Calculated properties

[r2SCAN] Mo Σ19(116) GB with S_Mo at the loose site: mean segregation energy ΔE_seg per point defect = -2.07 eV, specific grain-boundary energy = 1.06 J/m^2, excess volume = 1.00 angstrom, GB resistance-area product (RA) = 0.931 fΩ m²
[r²SCAN+rVV10 (VASP, on a learned potential's structure, coarse mesh)] (11-24) GB in Ru with S inserted in interstice 2: mean segregation energy ΔE_seg per point defect = -1.92 eV, specific grain-boundary energy = 1.11 J/m^2
[r2SCAN] Σ = 5 (210) coincidence-site-lattice boundary in Cu with S occupying interstitial void 1 in a 2-fold cell: mean segregation energy ΔE_seg per point defect = -1.01 eV, specific grain-boundary energy = 0.44 J/m^2, excess volume = 0.810 angstrom, GB resistance-area product (RA) = 0.649 fΩ m²
[HSE06 (our DFT code, on a learned potential's structure, mesh ang: 24)] N-doped W Σ3(112) grain boundary (interstitial site 1): mean segregation energy ΔE_seg per point defect = -1.91 eV, specific grain-boundary energy = -1.51 J/m^2
[PET-MAD (a learned potential)] a Σ3(112) grain boundary in Rh with Cl in hole 1 and Cl in hole 3: mean segregation energy ΔE_seg per point defect = -1.54 eV, specific grain-boundary energy = -1.94 J/m^2, excess volume = 2.13 angstrom
[PET-MAD (a learned potential)] a (10-11) grain boundary in Ru with C in hole 1 and C in hole 3: mean segregation energy ΔE_seg per point defect = -0.24 eV, specific grain-boundary energy = -0.18 J/m^2, excess volume = 1.01 angstrom
[r²SCAN (our DFT code, on a learned potential's structure, grain ang: 16, mesh ang: 40, relaxed ang: 11)] Si-doped Ir Σ11(113) GB (tight substitutional site): mean segregation energy ΔE_seg per point defect = -0.37 eV
[r²SCAN (our DFT code, on a learned potential's structure, mesh ang: 32)] a Σ3(111) grain boundary in W with its tight atom taken out, in a 2-fold cell: mean segregation energy ΔE_seg per point defect = -2.48 eV
[r²SCAN (VASP, on a learned potential's structure, cutoff ev: 450, mesh ang: 32)] second configuration of the Σ = 13 (510) CSL boundary in copper with the compressed lattice site left vacant: mean segregation energy ΔE_seg per point defect = -1.41 eV, specific grain-boundary energy = 0.954 J/m^2
[PET-MAD (a learned potential)] O-decorated Σ17(530) boundary in Cu (interstitial position 1): mean segregation energy ΔE_seg per point defect = -1.18 eV, excess volume = 0.401 angstrom
[r2SCAN] Σ27(552) grain boundary in Mo (second configuration) with C at interstitial site 2 and substitutional C at the loose site: mean segregation energy ΔE_seg per point defect = -0.7 eV, specific grain-boundary energy = 1.79 J/m^2, excess volume = 0.854 angstrom, GB resistance-area product (RA) = 1.076 fΩ m²
[PET-MAD (a learned potential, grain ang: 15, relaxed ang: 10)] a Σ17(410) grain boundary in Ir, second form, with S in hole 1 and N for its roomy atom, in a 2-fold cell: mean segregation energy ΔE_seg per point defect = -0.85 eV, excess volume = 0.763 angstrom